Simulation summary

We ran r2SCAN meta-GGA on Ru1 Y2 in P-62m and found that its resistivity times mean free path along worst axis is 87.3 ×10⁻¹⁶ Ω m². When B2 Fe5 Hf2 Mn1 in P4/mbm is calculated with r2SCAN meta-GGA, the resistivity times mean free path along worst axis is 43.0 ×10⁻¹⁶ Ω m² and the spin polarisation of current is 45 %. When Au2Al in Pnnm is calculated with r2SCAN meta-GGA, the resistivity times mean free path along worst axis is 19.9 ×10⁻¹⁶ Ω m². We ran r2SCAN meta-GGA on Li5 S8 Zr3 in R-3m and found that its resistivity times mean free path along worst axis is 56.4 ×10⁻¹⁶ Ω m².